Calculated properties

Formula, Symmetry, Case, Theory, Remark, Result
"one Al atom on free-standing pristine monolayer h-BN, at 2% biaxial tension", -, -, RPBE on r²SCAN+rVV10 geometries, the same calculation in r2SCAN+rVV10 missed its lab check, "−ΔE_ads at the most stable site, relative to the free atom -0.04 eV; transition-state energy relative to the isolated atom, for passage through the sheet 5.64 eV"
one Li atom on free-standing monolayer h-BN with a divacancy, -, -, RPBE on r²SCAN+rVV10 geometries, the same calculation in r2SCAN+rVV10 missed its lab check, "−ΔE_ads at the most stable site, relative to the free atom 4.37 eV; transition-state energy relative to the isolated atom, for passage through the sheet -3.84 eV; energy at the most stable site relative to an adatom on the pristine sheet -4.44 eV; energy at the top of the pass-through path measured from the adatom state on the pristine monolayer -3.90 eV"
one strontium atom on free-standing graphene with a single carbon vacancy whose 3 rim atoms are replaced by nitrogen, -, -, r²SCAN+rVV10, this method missed its lab check, "−ΔE_ads at the most stable site, relative to the free atom 4.91 eV; transition-state energy relative to the isolated atom, for passage through the sheet 1.88 eV; relative energy of the deepest site (zero: Sr atom in its bulk) -2.93 eV; transition-state energy for passing through the sheet, relative to bulk Sr 3.86 eV; energy at the most stable site relative to an adatom on the pristine sheet -3.66 eV; energy at the top of the pass-through path measured from the adatom state on the pristine monolayer 3.14 eV"
one Ti atom on a free-standing trigonal-prismatic (1H) MoS2 monolayer missing one S atom from its upper face, -, -, r²SCAN+rVV10, this method missed its lab check, "−ΔE_ads at the most stable site, relative to the free atom 5.18 eV; relative energy of the deepest site (zero: Ti atom in its bulk) -0.31 eV; energy at the most stable site relative to an adatom on the pristine sheet -2.74 eV"
lone Ti atom on free-standing graphene with a V3 trivacancy, -, -, RPBE on r²SCAN+rVV10 geometries, the same calculation in r2SCAN+rVV10 missed its lab check, "−ΔE_ads at the most stable site, relative to the free atom 7.34 eV; energy at the most stable site relative to an adatom on the pristine sheet -6.21 eV"
one S atom on suspended graphene with a hexagonal hexavacancy whose 6 edge carbons are substituted with N, -, -, RPBE-D3(0) on r²SCAN+rVV10 geometries, barely checked against measurements, energy required to remove the atom from its most stable site to the free-atom state 1.57 eV
"single Li atom on Se-deficient freestanding monolayer 1T-PtSe2, with a closest pair of Se atoms removed from the top and bottom surfaces", -, -, RPBE on r²SCAN+rVV10 geometries, the same calculation in r2SCAN+rVV10 missed its lab check, "−ΔE_ads at the most stable site, relative to the free atom 2.58 eV; energy at the most stable site relative to an adatom on the pristine sheet -0.87 eV"
one Ir atom on a free-standing trigonal-prismatic (1H) MoTe2 monolayer missing one Te atom from its upper face, -, -, rev-vdW-DF2 on r²SCAN+rVV10 geometries, the same calculation in r2SCAN+rVV10 missed its lab check, "−ΔE_ads at the most stable site, relative to the free atom 6.83 eV; transition-state energy relative to the isolated atom, for passage through the sheet -3.68 eV; energy at the most stable site relative to an adatom on the pristine sheet -3.17 eV; energy at the top of the pass-through path measured from the adatom state on the pristine monolayer -0.02 eV"
"one In atom on free-standing monolayer 1T-ZrS2 with two S vacancies, one in each face and as close as they can be", -, -, rev-vdW-DF2 on r²SCAN+rVV10 geometries, the same calculation in r2SCAN+rVV10 missed its lab check; the empty opening is metastable, "−ΔE_ads at the most stable site, relative to the free atom 2.24 eV; transition-state energy relative to the isolated atom, for passage through the sheet -0.89 eV; energy at the most stable site relative to an adatom on the pristine sheet 0.25 eV; energy at the top of the pass-through path measured from the adatom state on the pristine monolayer 1.59 eV"
"one In atom on free-standing nanoporous graphene with a pore made by removing one carbon hexagon, its 6 rim atoms replaced by O", -, -, rev-vdW-DF2 on r²SCAN+rVV10 geometries, the same calculation in r2SCAN+rVV10 missed its lab check, "−ΔE_ads at the most stable site, relative to the free atom 1.23 eV; transition-state energy relative to the isolated atom, for passage through the sheet -1.22 eV; energy at the most stable site relative to an adatom on the pristine sheet -0.29 eV; energy at the top of the pass-through path measured from the adatom state on the pristine monolayer -0.28 eV"
Cu, "Fm-3m, cubic", "pair of substitutional Si and F atoms on the Cu sublattice, 108-site cell, d_pair = 1.80 Å, site-to-site distance 2.53 Å, 4 host neighbors in common", RPBE on rescaled r²SCAN geometries, the same calculation in r2SCAN missed its lab check on indium's pairs in Cu and Ag, binding energy Eb (positive values indicate an attractive interaction) 0.011 eV
single Cu atom adsorbed on unsupported monolayer h-BN with an O-substituted B vacancy (3 rim sites occupied by O), -, -, RPBE on r²SCAN+rVV10 geometries, the same calculation in r2SCAN+rVV10 missed its lab check, "−ΔE_ads at the most stable site, relative to the free atom -0.28 eV; transition-state energy relative to the isolated atom, for passage through the sheet 2.79 eV; energy at the most stable site relative to an adatom on the pristine sheet 0.17 eV; energy at the top of the pass-through path measured from the adatom state on the pristine monolayer 2.68 eV"
Cd (single atom) / pristine free-standing graphene, -, -, RPBE on r²SCAN+rVV10 geometries, the same calculation in r2SCAN+rVV10 missed its lab check, "−ΔE_ads at the most stable site, relative to the free atom -0.12 eV; transition-state energy relative to the isolated atom, for passage through the sheet 12.83 eV"
one Hf atom on free-standing monolayer GaS with one S vacancy in the upper face, -, -, HSE06+rVV10 on r²SCAN+rVV10 geometries, the same calculation in r2SCAN+rVV10 missed its lab check, "−ΔE_ads at the most stable site, relative to the free atom 6.35 eV; transition-state energy relative to the isolated atom, for passage through the sheet -2.36 eV; energy at the most stable site relative to an adatom on the pristine sheet -5.41 eV; energy at the top of the pass-through path measured from the adatom state on the pristine monolayer -1.43 eV"
"Mo single atom on pristine 1T-phase PtSe2 monolayer, free-standing", -, -, rev-vdW-DF2 on r²SCAN+rVV10 geometries, the same calculation in r2SCAN+rVV10 missed its lab check; may not be converged, "−ΔE_ads at the most stable site, relative to the free atom 4.54 eV; transition-state energy relative to the isolated atom, for passage through the sheet -1.93 eV"
Al, "Fm-3m, cubic", "pair of substitutional tungsten (replacing aluminum) and interstitial nitrogen atoms, supercell of 108 sites, d_pair = 2.08 Å, no host neighbors in common, CN(N–Al) = 3", RPBE on rescaled r²SCAN geometries, "not checked against measurements; takes r2SCAN's k-mesh correction, which is too large for this functional; the interaction reaches far, so further shells and periodic images may matter", binding energy Eb (positive values indicate an attractive interaction) -0.650 eV